Within HSE06 ΔSCF on r²SCAN geometries, a random atom in a-In–Ga–Zn–O with cation ratio In:Ga:Zn = 3:1:1 (no defects introduced) (remark: not checked against measurements; a learned potential made the glass) is found to have an O 1s ⟨ΔE$_b$⟩ over 64 sites (zero at the mean O binding energy of the film without defects) of -0.01 eV, a minimum ΔE$_B$(O 1s) over 64 sites, referenced to the mean for O in the defect-free film of -0.76 eV, an O 1s BE shift vs. the defect-free film's O mean (highest of 64 sites) of 0.98 eV, an O 1s binding energy shift scatter (1σ, 64 sites) of 0.40 eV, a relative O 1s binding energy (O mean in the defect-free film set to zero), mean across the 15 sites with 2 In + 1 Ga coordination of 0.00 eV and a mean shift in O 1s core-electron binding energy (ΔCEBE) across the 7 sites whose first coordination shell is 2 In, 1 Ga and 1 Zn, measured from the O average in the defect-free film of 0.20 eV.
Within RPBE ΔSCF on r²SCAN+rVV10 geometries, a C atom (in C4H10O3P; bonded to 2 H, C and P) of reacted BuPO3H2 (split into C4H10O3P (on Ti) and H (on Ti)) on clean TiN(100) surface (surface coverage 0.56 nm⁻²) (remark: its lab check passed, but had no case like this; other products may be lower; the hole is probably overscreened in this small cell; a charge-transfer final state, so the main line may lie higher) is found to have a BE(C 1s) relative to the Fermi edge with single-line experimental calibration of 285.89 eV.
An O atom (bonded to 2 In and 2 Zn at 1.98 to 2.21 Å) in amorphous In-Zn mixed oxide with a molar In-to-Zn ratio of 1:2 (defect-free quenched configuration #6) was studied in DFT-r2SCAN (remark: such values missed their lab check; a learned potential made the glass; the sign means little, as η is near 1), where its ¹⁷O C_Q equals 2.75 MHz and its EFG asymmetry parameter η equals 0.97.
The etch step (*O)3Si(OCH3) + H2O(g) → (*O)3Si(OH) + CH3OH(g) (H2O replacing OCH3) on α-cristobalite SiO$_2$(101) with 4.9 OCH$_3$ per nm² (1.63 nm² surface cell) was studied in r²SCAN+rVV10, where its E$_{HOMO}$ (slab, before reaction, vs. vacuum) equals -6.72 eV, its vacuum-referenced lowest unoccupied eigenvalue of the slab prior to the step equals -0.48 eV and its change in outward dipole moment per cell from the initial surface to the transition state equals 0.12 e Å.